Calculated properties

We ran BEEF-vdW on a film with its surfaces parallel to the (110) planes of MnPt₂Al (ca. 12 Å thick, outermost aluminum exchanged for indium) and found that its DOS near EF (about ±0.2 eV) is 0.399 states/eV per atom, its spin polarisation in the vicinity of the Fermi level is -11.28 % and its highest spin moment of any atom is 4.067 μB.
We ran HSEsol on the (110) surface of W4Mo3 (C2/m) (8.6 Å film) and found that its DOS near EF (about ±0.2 eV) is 0.580 states/eV per atom.
When the (11-20) surface of Hf3Ti2In3 (P63/mcm) (8.2 Å film) is calculated with HSE12s, the DOS near EF (about ±0.2 eV) is 1.035 states/eV per atom.
When MnIr₄(001) surface (I4/m, #87) (t_film = 5.7 Å) is calculated with r2SCAN (remark: not the ground state), the DOS near EF (about ±0.2 eV) is 1.140 states/eV per atom, the spin polarisation in the vicinity of the Fermi level is 15.54 % and the highest spin moment of any atom is 4.180 μB.
We ran r2SCAN on the (100) surface of SrZnIn2Sn (I4mm) (7.1 Å film) (remark: doubtful) and found that its DOS near EF (about ±0.2 eV) is 0.414 states/eV per atom.
When BaNi₃(112̄0) surface (R3̄m, #166) (t_film = 4.1 Å) is calculated with r2SCAN, the DOS near EF (about ±0.2 eV) is 0.932 states/eV per atom, the spin polarisation in the vicinity of the Fermi level is -49.31 % and the highest spin moment of any atom is 0.829 μB.
We ran SOGGA on the (100) surface of Ti5Sn (Cmmm) (4.0 Å film) and found that its DOS near EF (about ±0.2 eV) is 1.480 states/eV per atom.
When a (101) film of Zr2Ge (about 10 Å thick, with Fe for the outermost Ge) is calculated with r2SCAN, the DOS near EF (about ±0.2 eV) is 0.870 states/eV per atom.